DFT results

r²SCAN gives substitutional Tc on the Cd site in zinc blende CdTe [F-43m] (N↑ − N↓ equivalent to 4 μB at q = +1 and 5 μB at q = 0) (remark: the spin is unsure; such barriers missed their lab check, and real ones can be far lower) an Eb,n (classical, CC diagram, q = +1 before capture) of 0.41 eV.